Simulation summary

With r2SCAN, we obtain for titanium(III) nitride (TiN) (space group R3m) a ρ of 5.354 g/cc, an average nearest-neighbour interatomic distance of 2.092 Å, an a-axis lattice constant of 2.944 Å, a length of lattice vector c of 15.34 Å and a shortest interatomic distance involving Ti of 2.053 Å. Experimentally, TiN (face-centred cubic, Fm-3m) has a density of 5.4 g/cm³ (298 K). With PBEsol, we obtain for LuSbO$_{4}$ (space group I4$_{1}$/a) an enthalpy of formation of -2.37 eV per atom. Calculations on PbBi2O4 (space group R-3m) with rVV10 yield a softest optical mode frequency at q = 0 (negative if unstable) of 35.56 cm-1. With PBEsol, we obtain for Ag2BiGaSe4 (space group I-4) a direction-averaged hole mass m$_{h}$ (harmonic mean) of 0.577 m_0. Calculations on Ru$_{2}$CoCu (space group R$\bar{3}$m) with r2SCAN+rVV10 yield a density of states within about 0.2 eV of the Fermi energy of 1.018 states/eV per atom, an average v$_{F}$ of 3.935 10⁵ m/s, a spin polarization near the Fermi level of 3.06 % and a maximum local spin moment of 1.933 Bohr magnetons. Calculations on InGa$_{3}$BAs$_{5}$ (space group Cm) with HSE06 yield a theoretical E$_{gap}$ of 1.02 eV. With LC-ωPBE, we obtain for YBiO$_{2}$S (space group P3m1) (lattice fixed to that of LaBiO$_{2}$S) a theoretical E$_{gap}$ of 7.77 eV. Calculations on diantimony trisulfide (Sb$_{2}$S$_{3}$) (space group P2$_{1}$/c) with HISS yield a theoretical E$_{gap}$ of 2.56 eV. Experimentally, Sb2S3 (orthorhombic, Pnma) has a band gap of 1.7 eV (300 K).